Within r2SCAN, the tetragonal Ir3PtGa4 (110) surface [P4/mmm, #123] (4.1 Å film) is found to have a γ_surf of 1.8 J/m².
Within r2SCAN, the tetragonal BaPtGa3 (100) surface [I4mm, #107] (6.7 Å film) is found to have a γ_surf of 0.9 J/m².
Within LDA, the (11-20) surface of Nb3V4Sn2 [P-3m1] (6.7 Å film) (remark: doubtful: it includes the strain energy of another functional's geometry) is found to have a γ_surf of 2.4 J/m².
Within SOGGA, the tetragonal RhPt4 (110) surface [I4/m, #87] (8.7 Å film) (remark: doubtful: it includes the strain energy of another functional's geometry) is found to have a γ_surf of 2.6 J/m².
the trigonal ordered In0.5Ga0.5As0.25Sb0.75 (11-20) surface [P3m1, #156] (4.4 Å film) was studied in r2SCAN, where its γ_surf equals 0.3 J/m².
Within HSE06, the (110) surface of CuBiSF2 [Cmcm] (11.0 Å film) is found to have a γ_surf of 0.2 J/m².
the monoclinic Ta8Nb3 (110) surface [C2/m, #12] (8.9 Å film) was studied in r2SCAN, where its γ_surf equals 2.7 J/m².
Within r2SCAN, the rhombohedral ordered HfAs0.5P0.5 (11-20) surface [R3m, #160] (9.1 Å film) is found to have a γ_surf of 1.8 J/m².
the orthorhombic Au2Ag3 (010) surface [Immm, #71] (6.1 Å film) was studied in MS-B86bl (remark: doubtful: it includes the strain energy of another functional's geometry), where its γ_surf equals 1.0 J/m².
Within LDA, the hexagonal MgIn2As2 (10-10) surface [P63/mmc, #194] (10.5 Å film) (remark: doubtful: it includes the strain energy of another functional's geometry) is found to have a γ_surf of 1.1 J/m².
Within r²SCAN+D3(BJ)-ATM+SOC, the cubic YRhPdIn (110) surface [F-43m, #216] (9.4 Å film) is found to have a γ_surf of 1.3 J/m².
Within r²SCAN+D3(BJ), the alpha-V2O5 (100) surface (3.5 Å film) is found to have a γ_surf of 0.6 J/m².